DFT results

When the (21-30) surface plane of WB3 in P-6m2 is calculated with r2SCAN, the surface energy is 3.46 J m-2.